## reaction Ir(cyclo[CCH2CH2CHCHCH2CH2CH])(Cp)* → Ir(Cp)* + cyclo[CCH2CH2CHCHCH2CH2CH]* on Ir(100)
rev-vdW-DF2 results
remark: the saddle is mainly another motion than the bond's breaking; further bonds break past the saddle
stretched Ir-C bond length in the TS geometry (bond breaking): 3.12 Å
rigid-slab imaginary frequency at the first-order saddle point, given as a positive number: 49 cm^-1
net adsorbate charge at the transition state from Bader analysis: -0.29 e
ZPE correction to the forward barrier: -0.11 eV